Computed values

At the r2SCAN+rVV10 level, EuNaS₂ (R-3m) shows a volume of 23.4 A^3/atom.